First-principles data

formula	symmetry	case	theory	remark	result
tetragonal IrO₂ (iridium dioxide)	P4₂/mnm, No. 136	diffusion of interstitial W	r2SCAN	not checked against measurements	activation energy for migration in the [001] direction 0.67 eV; activation energy for migration in three dimensions 1.23 eV; E_sol of W at the highest saddle point (μ_W = E_bulk) 3.12 eV; energy cost of the true interstitial over the most stable form, where it replaces a host atom on its site 0.14 eV; interstitial migration energy Em along a path that never takes a substitutional site 0.53 eV
C54 titanium disilicide	Fddd, No. 70	diffusion of Ti-site Ni via Ti vacancies, path: the lowest for long-range travel along one line	PBEsol	not checked against measurements	E_mig 3.94 eV; activation volume for migration (positive when the barrier increases with pressure) 9.6 Å3; ∂Em/∂ε_biax in the (001) plane, tensile strain positive -156 meV/%; strain coefficient of the migration energy under uniaxial tension along [100] -37 meV/%
cubic NiAl (nickel monoaluminide)	Pm-3m, No. 221	vacancy-mediated migration of Ge, substitutional on the Al site, paired with V_Al	optB86b-vdW on r2SCAN geometries	not checked against measurements; an upper bound; activation energies built on it missed their lab check	activation energy for migration in three dimensions 1.83 eV; highest saddle-point energy for solute jumps, relative to the most stable solute–vacancy pair 1.35 eV
Au adatom on (10-1)-oriented P21/m AuAl with a mixed Al/Au top layer	-	ideally cut slab, termination of lowest surface energy, bulk cell with β = 92°	PBEsol	the same calculation in r2SCAN missed its lab check on pure metals' adatoms; a lower path may exist; may depend on the cell's size; this ideal face wouldn't be stable in equilibrium	diffusion barrier Em perpendicular to [010] 0.70 eV
anatase titania	-	diffusion of interstitial Cl, path: the lowest for long-range travel within one plane, charge +1	HSE06	a loosely converged saddle; not checked against measurements	E_mig 0.98 eV
diffusion of the Al self-interstitial along the coincidence interface of NiAl(110) with two sheets of graphene	-	surface cell ratio 9:20, relative rotation 30°, residual graphene strain 0.8% / -1.2%	r2SCAN+rVV10	the same calculation in r2SCAN missed its lab check; an idealized interface	energy barrier to migration along [001] 0.72 eV; energy barrier to migration along [1-10] 0.85 eV
hexagonal lanthanum(III) oxide	-	diffusion of interstitial N, path: the lowest for long-range travel within one plane, charge +3	PBEsol	not checked against measurements	E_mig 0.49 eV; activation volume for migration (positive when the barrier increases with pressure) 1.9 Å3; ∂Em/∂ε_biax in the (001) plane, tensile strain positive 21 meV/%; lowest (signed) strain coefficient of the migration energy among orientations, under uniaxial tension along [100] -4 meV/%; highest change in migration barrier per unit tensile strain over all orientations, uniaxial stress along [100] 13 meV/%
diffusion of the pair of substitutional As and a vacancy on Si sites along the Σ5 (310)[001] symmetric tilt grain boundary in diamond-cubic Si	-	defect charge state 0	PBEsol	not checked against measurements	energy barrier to migration along [001] 1.80 eV; energy barrier to migration along [1-30] 1.80 eV; lowest-direction migration energy relative to bulk 0.83 eV; migration barrier in the easiest direction minus the bulk's, plus the segregation energy 0.01 eV